Formula & Method & Minimum Rh-Rh distance [Å] \\
\hline
the Σ51 (117)[1-10] symmetric tilt grain boundary in fcc Rh & r²SCAN & 2.49 \\